GGA-PBE predicts that a vanadium dopant on a molybdenum site in double perovskite MoFeBa2O6 (1 out of 4) has a density of states within about 0.4 eV of the Fermi energy of 0.185 states/eV per atom, a DOS spin polarization near E_F of -96.59 %, a net magnetic moment of the simulation cell (spin only) of 17 Bohr magnetons and a highest spin moment of any atom of 3.629 Bohr magnetons.

GGA-PBEsol gives Al2PtRh (P4/mmm) ((001) biaxial strain, ε_∥ = -2.25%) a density of states within about 0.4 eV of the Fermi energy of 0.482 states/eV per atom.

GGA-PBEsol gives a zinc dopant on a platinum site (ZnPt) (next to 5 Ge, 4 Ni and 1 Si) in Ni2Pt2SiGe3 (Pm) (1 out of 8) a density of states within about 0.4 eV of the Fermi energy of 0.339 states/eV per atom.

optB88-vdW predicts that Hf2S2SeTe (Pm) has a density of states within about 0.4 eV of the Fermi energy of 0.295 states/eV per atom.

GGA-PBE gives Zr2CN (R-3m) a density of states within about 0.4 eV of the Fermi energy of 0.249 states/eV per atom.

DFT-LDA predicts that InSbTe3 (R3m) has a density of states within about 0.4 eV of the Fermi energy of 0.274 states/eV per atom.

vdW-DF-cx predicts that HfZrN2 (P4/mmm) has a density of states within about 0.4 eV of the Fermi energy of 0.309 states/eV per atom.

GGA-PBE gives neutral interstitial hydrogen (H_i) in khatyrkite (CuAl2) (supercell of 24 atoms) a density of states within about 0.4 eV of the Fermi energy of 0.315 states/eV per atom.

GGA-PBE gives Ru6LaDyB3C (P-6m2) a density of states within about 0.4 eV of the Fermi energy of 0.925 states/eV per atom, a DOS spin polarization near E_F of -30.66 % and a highest spin moment of any atom of 4.668 Bohr magnetons.

GGA-PBEsol predicts that Zn substituting for Sn in Ag6InSn (P4/mmm) (1 in 4) (remark: doubtful) has a density of states within about 0.4 eV of the Fermi energy of 0.304 states/eV per atom.

GGA-PBE gives a neutral lanthanum vacancy (VLa) in RuLaSi (P4/nmm) (supercell of 24 atoms) a density of states within about 0.4 eV of the Fermi energy of 0.666 states/eV per atom.

GGA-PBEsol predicts that WTaC2 (Pmm2) has a density of states within about 0.4 eV of the Fermi energy of 0.570 states/eV per atom.